Crystal; Space group; Functional; Result
Rb2Te2; P-62m, No. 189; r2SCAN+rVV10 and r2SCAN; "C11 23.6 GPa; C12 13.9 GPa; C13 8.1 GPa; C33 19.6 GPa; C44 8.3 GPa"
KCu2TaSe4; Ama2, No. 40; r2SCAN+rVV10 and r2SCAN; "C44 9.7 GPa; C55 9.5 GPa; C66 7.5 GPa"